DFT results

compound  symmetry  theory  E_form [eV per atom]
tetragonal CuBe₂BSe₄  I4̄2m, #121  r2SCAN+rVV10  -0.56
Y3Pd8Sb4  Fm-3m  r²SCAN  -0.89